Simulation summary

## 4H-CSi (space group P6$_{3}$mc, #186), Pt atom occupying a Si lattice site, 4H phase, 1×10²⁰ cm⁻³ defects on Si h sites, charge state +2, without free-carrier scattering
r2SCAN + T-matrix and Boltzmann transport results
remark: this method missed its lab check on dopants that give free carriers; the defect's scattering is probably a little low
lattice thermal conductivity at 300 K (perpendicular to c): 141 W/(m K)
lattice thermal conductivity at 300 K (along c): 124 W/(m K)